TiTa$_2$C$_2$ in C2/c, No. 15 by r2SCAN → G-modulus 105 GPa, Young modulus 275 GPa, lateral contraction ratio ν 0.30, density 11.4 g cm⁻³, modulus of hydrostatic compression 232 GPa, A^U 0.98
Ba₂LaS₄Sr in P2/m by r2SCAN+rVV10 → G-modulus 33.3 GPa, Young modulus 83.7 GPa, lateral contraction ratio ν 0.26, density 4.52 g cm⁻³, modulus of hydrostatic compression 57.7 GPa, A^U 1.2
Ag$_2$CoF$_6$ in P2$_1$/c, No. 14 by r2SCAN+U → G-modulus 12.1 GPa, Young modulus 32.4 GPa, lateral contraction ratio ν 0.34, density 5.06 g cm⁻³, modulus of hydrostatic compression 28.9 GPa, A^U 2.9
LaRhAl3 in I4mm by r2SCAN → G-modulus 38.0 GPa, Young modulus 100 GPa, lateral contraction ratio ν 0.32, density 5.32 g cm⁻³, modulus of hydrostatic compression 91.1 GPa, A^U 0.14
KTlF$_4$ in P3$_1$, No. 144 by r2SCAN → G-modulus 21.5 GPa, Young modulus 57.2 GPa, lateral contraction ratio ν 0.33, density 5.54 g cm⁻³, modulus of hydrostatic compression 55.2 GPa, A^U 0.20 [measured: density = 5.65 g/cm³ (measured density)]
CaGaSn in P6$_3$/mmc, No. 194 by r2SCAN → G-modulus 33.5 GPa, Young modulus 81.3 GPa, lateral contraction ratio ν 0.21, density 4.95 g cm⁻³, modulus of hydrostatic compression 45.3 GPa, A^U 0.26
Lu$_3$Au$_3$Sb$_4$ in I$\bar{4}$3d, No. 220 by r2SCAN → G-modulus 41.4 GPa, Young modulus 108 GPa, lateral contraction ratio ν 0.30, density 11.3 g cm⁻³, modulus of hydrostatic compression 90.1 GPa, A^U 0.00
C$_7$H$_{13}$ClN$_2$O in P$\bar{1}$, No. 2 by r2SCAN+rVV10 → G-modulus 6.3 GPa, Young modulus 16.4 GPa, lateral contraction ratio ν 0.30, density 1.38 g cm⁻³, modulus of hydrostatic compression 12.4 GPa, A^U 3.0
CaIn$_2$As$_2$ in P6$_3$/mmc, No. 194 by r2SCAN+rVV10 → G-modulus 34.6 GPa, Young modulus 86.0 GPa, lateral contraction ratio ν 0.24, density 5.27 g cm⁻³, modulus of hydrostatic compression 55.3 GPa, A^U 0.05
Sc$_2$Mg$_3$Ag$_2$Au in P$\bar{4}$m2, No. 115 by r2SCAN → G-modulus 33.6 GPa, Young modulus 87.2 GPa, lateral contraction ratio ν 0.30, density 6.16 g cm⁻³, modulus of hydrostatic compression 72.2 GPa, A^U 1.6
La$_3$CuGeSe$_7$ in P6$_3$, No. 173 by r2SCAN+rVV10 → G-modulus 30.4 GPa, Young modulus 77.6 GPa, lateral contraction ratio ν 0.28, density 6.00 g cm⁻³, modulus of hydrostatic compression 58.0 GPa, A^U 0.07
LaAgIn in Imm2 by r2SCAN → G-modulus 26.7 GPa, Young modulus 69.7 GPa, lateral contraction ratio ν 0.31, density 7.57 g cm⁻³, modulus of hydrostatic compression 59.0 GPa, A^U 0.47
aluminum monoselenide (AlSe) in P6$_3$mc, No. 186 by r2SCAN+rVV10 → G-modulus 18.5 GPa, Young modulus 46.2 GPa, lateral contraction ratio ν 0.25, density 3.52 g cm⁻³, modulus of hydrostatic compression 25.7 GPa, A^U 3.6
K$_2$B$_4$O$_5$(OH)$_4$·H$_2$O in P$\bar{1}$, No. 2 by r2SCAN → G-modulus 14.3 GPa, Young modulus 37.5 GPa, lateral contraction ratio ν 0.31, density 2.14 g cm⁻³, modulus of hydrostatic compression 33.3 GPa, A^U 0.71
AgCuCr$_2$O$_4$ in P$\bar{6}$m2, No. 187 by r2SCAN+U → G-modulus 51.7 GPa, Young modulus 140 GPa, lateral contraction ratio ν 0.36, density 6.16 g cm⁻³, modulus of hydrostatic compression 157 GPa, A^U 3.8
DyCr$_2$Si$_2$ in I4/mmm, No. 139 by r2SCAN → G-modulus 70.9 GPa, Young modulus 173 GPa, lateral contraction ratio ν 0.22, density 6.36 g cm⁻³, modulus of hydrostatic compression 102 GPa, A^U 0.49
TiZnSb in P4/nmm, No. 129 by r2SCAN → G-modulus 52.5 GPa, Young modulus 131 GPa, lateral contraction ratio ν 0.25, density 6.82 g cm⁻³, modulus of hydrostatic compression 86.4 GPa, A^U 0.21
Ca2Ag7 in Cmcm by r2SCAN → G-modulus 26.3 GPa, Young modulus 70.4 GPa, lateral contraction ratio ν 0.34, density 7.53 g cm⁻³, modulus of hydrostatic compression 71.4 GPa, A^U 0.08
potassium nickel phosphate (KNiPO$_4$) in Pna2$_1$, No. 33 by r2SCAN+U → G-modulus 29.1 GPa, Young modulus 74.9 GPa, lateral contraction ratio ν 0.29, density 3.26 g cm⁻³, modulus of hydrostatic compression 58.8 GPa, A^U 0.29
Sc6Ru5Au in Immm by r2SCAN → G-modulus 62.3 GPa, Young modulus 164 GPa, lateral contraction ratio ν 0.31, density 8.07 g cm⁻³, modulus of hydrostatic compression 147 GPa, A^U 0.18
La$_3$BiO$_3$ in C2/m, No. 12 by r2SCAN → G-modulus 34.6 GPa, Young modulus 91.2 GPa, lateral contraction ratio ν 0.32, density 7.09 g cm⁻³, modulus of hydrostatic compression 81.4 GPa, A^U 0.24
LaAgO$_2$ in R$\bar{3}$m, No. 166 by r2SCAN → G-modulus 23.1 GPa, Young modulus 64.4 GPa, lateral contraction ratio ν 0.39, density 5.95 g cm⁻³, modulus of hydrostatic compression 98.3 GPa, A^U 5.2
CaAgF6 in P-1 by r2SCAN → G-modulus 19.6 GPa, Young modulus 51.3 GPa, lateral contraction ratio ν 0.30, density 3.93 g cm⁻³, modulus of hydrostatic compression 40.9 GPa, A^U 6.2
Y$_2$AgGe$_2$ in P4/mbm, No. 127 by r2SCAN → G-modulus 50.3 GPa, Young modulus 126 GPa, lateral contraction ratio ν 0.25, density 6.59 g cm⁻³, modulus of hydrostatic compression 83.9 GPa, A^U 0.67
MgMoRh$_6$ in P4/mmm, No. 123 by r2SCAN → G-modulus 133 GPa, Young modulus 337 GPa, lateral contraction ratio ν 0.26, density 10.9 g cm⁻³, modulus of hydrostatic compression 237 GPa, A^U 0.66
LaZrPd$_4$Al$_2$ in P$\bar{6}$m2, No. 187 by r2SCAN → G-modulus 33.8 GPa, Young modulus 92.5 GPa, lateral contraction ratio ν 0.37, density 7.82 g cm⁻³, modulus of hydrostatic compression 115 GPa, A^U 0.22
Cs2NaCrF6 in R-3m by r2SCAN+U → G-modulus 20.2 GPa, Young modulus 51.8 GPa, lateral contraction ratio ν 0.28, density 4.45 g cm⁻³, modulus of hydrostatic compression 39.6 GPa, A^U 0.10
CeCoGa in C2/m, No. 12 by r2SCAN → G-modulus 48.0 GPa, Young modulus 122 GPa, lateral contraction ratio ν 0.28, density 8.20 g cm⁻³, modulus of hydrostatic compression 88.9 GPa, A^U 1.6
Sc$_8$ZnGa$_2$ in C2/m, No. 12 by r2SCAN → G-modulus 32.7 GPa, Young modulus 84.2 GPa, lateral contraction ratio ν 0.29, density 3.94 g cm⁻³, modulus of hydrostatic compression 64.9 GPa, A^U 0.95
DyCrB4 in Pbam by r2SCAN → G-modulus 214 GPa, Young modulus 478 GPa, lateral contraction ratio ν 0.12, density 7.28 g cm⁻³, modulus of hydrostatic compression 206 GPa, A^U 0.07
AuSb2H4F16 in P-1 by r2SCAN+rVV10 → G-modulus 9.8 GPa, Young modulus 25.5 GPa, lateral contraction ratio ν 0.30, density 4.53 g cm⁻³, modulus of hydrostatic compression 20.0 GPa, A^U 1.7
Pb$_3$FeF$_9$·H$_2$O in P$\bar{1}$, No. 2 by r2SCAN+U → G-modulus 21.0 GPa, Young modulus 55.5 GPa, lateral contraction ratio ν 0.32, density 6.72 g cm⁻³, modulus of hydrostatic compression 51.1 GPa, A^U 0.74